Simulation summary

Y₃Cu₇Zn₂ (space group #12) | vdW-DF3-opt1 | density of states within about 0.4 eV of the Fermi level 0.580 states/eV per atom
Mg₂Al₃B₁₀ (space group #191), P atom occupying a B lattice site (site 2 of 3), dopant: P, 2.5% | DFT (PBEsol) | density of states within about 0.4 eV of the Fermi level 0.103 states/eV per atom
TiPtS₃O (space group #8) | DFT (PBEsol) | density of states within about 0.4 eV of the Fermi level 0.444 states/eV per atom
HfTiAl₂ (space group #123) | r2SCAN+SOC | density of states within about 0.4 eV of the Fermi level 0.733 states/eV per atom